1. rhombohedral RaSrNH [R$\bar{3}$m, no. 166]: r²SCAN+rVV10 pressure dependence of the mean index of refraction d⟨n⟩/dP 26.74 10⁻³ per GPa, maximum stress-optic coefficient 35.25 per TPa, max. AOFM for longitudinal acoustic waves 73.3 10⁻¹⁵ s³/kg, largest Brillouin scattering figure of merit n⁷p²/ρv 1048.4 10⁻⁹ m² s/kg
2. trigonal Rb$_2$TlI$_3$ [P$\bar{3}$m1, no. 164]: r2SCAN pressure dependence of the mean index of refraction d⟨n⟩/dP 49.51 10⁻³ per GPa, maximum stress-optic coefficient 73.96 per TPa, max. AOFM for longitudinal acoustic waves 162.6 10⁻¹⁵ s³/kg